GGA-PBEsol run on Ge6 Pb1 S3 Se5 Sn1, 2D sheet (remark: doubtful) finished: electron affinity = 3.8 eV
GGA-PBEsol run on Mg1 O1 (space group #225), (110) surface, 9.0 Å film finished: electron affinity = 2.7 eV; vs measured: Mg1 O1 (Fm-3m): electron affinity 1 eV
HSE06@PBE run on RbNaHI (space group P4mm), (110) surface, 9.2 Å film finished: electron affinity = 1.3 eV
GGA-PBE run on Mg1 Ni1 O2 (space group #166), (10-10) surface, 3.5 Å film finished: electron affinity = 4.3 eV